Crystal, Symmetry, Functional, Calculated band gap [eV]
Rh2CdIn, P4/mmm, HSE06, 0.0